Computed values

PBEsol run on LuNi2B2Ge (I4/mmm) (remark: doubtful) finished: mean distance between the germanium site and the 2 closest atoms = 2.052 Å